Computed values

[HISS] MgPbSn4Se6 (magnesium lead tin selenide) in P2/m, [001]–[010] shear strain: +3.6%: energy relative to the unstrained cell = 4.722 meV/atom, shear stress = 1.537 GPa
[r2SCAN] Sc2S2Te in Immm, +4.5% isotropic strain within the (100) plane: energy relative to the unstrained cell = 34.91 meV/atom, mean in-plane stress, positive in tension = 4.606 GPa